SrGa2S4 (space group Fddd), (121) surface by r2SCAN+rVV10 → ionisation energy 5.65 eV
Ca<sub>2</sub>LiI<sub>2</sub>Cl<sub>2</sub>F(001) surface (space group P-1, No. 2) by r2SCAN+rVV10 → ionisation energy 6.93 eV
NaSbSe<sub>2</sub>(10-14) surface (space group R-3m, No. 166) by r2SCAN+rVV10 → ionisation energy 4.52 eV
BaSi<sub>2</sub>O<sub>2</sub>N<sub>2</sub>(100) surface (space group Pbcn, No. 60) by DFT (r2SCAN) → ionisation energy 2.38 eV
SrHfAsN (space group P4/nmm), (001) surface by DFT (r2SCAN) → ionisation energy 2.89 eV
Ni<sub>3</sub>Ca<sub>2</sub>O<sub>8</sub>(31-1) surface (space group C2/m, No. 12), no spin by r2SCAN+U+rVV10 → ionisation energy 6.16 eV
Ac<sub>2</sub>YCsSb<sub>2</sub>Te<sub>2</sub>(0001) surface (space group R-3m, No. 166) by r2SCAN+rVV10 → ionisation energy 1.41 eV
Sn<sub>2</sub>Bi<sub>2</sub>O<sub>7</sub>(010) surface (space group Cc, No. 9) by DFT (r2SCAN) → ionisation energy 6.20 eV